Computed values

When Ru3NiCuAl3 in Amm2, #38 (-0.5% biaxial strain in the (001) plane) is calculated with PBEsol, the density of states within about 0.2 eV of the Fermi level is 0.936 states/eV per atom, the energy relative to the unstrained cell is 0.755 meV/atom and the mean in-plane stress, positive in tension is -1.969 GPa. When MgCdIn4O8 in F-43m, #216 (-1% uniaxial strain along [110]) is calculated with SevenNet-0 (machine-learned potential), the volume is 13.9 Å³ per atom. When ilmenite LN (+2.4% biaxial strain in the (0001) plane, other dimensions held) is calculated with PBEsol, the energy relative to the unstrained cell is 12.36 meV/atom and the mean in-plane stress, positive in tension is 7.126 GPa. We ran PET-OMat-S (machine-learned potential) on WCrN in P4/nmm and found that its elastic constant C44 is 103.5 GPa.